First-principles data

When Fe_{Cu} in AgBiCu2F8 [I422, tetragonal] (1 of 4 replaced) is calculated with hybrid DFT (HSE06) (remark: doubtful), the calculated maximum bandgap in the neighbourhood of the Fermi energy is 1.522 eV.
When Nb_{Ti} in Hf2O8TiZr [P-42m, tetragonal] (1 of 4 replaced) is calculated with HISS, the calculated maximum bandgap in the neighbourhood of the Fermi energy is 3.163 eV, the calculated E_gap (HOMO-LUMO) is 2.769 eV, the total spin magnetic moment of the cell is 1 μ_B and the maximum local spin moment is 0.568 μ_B.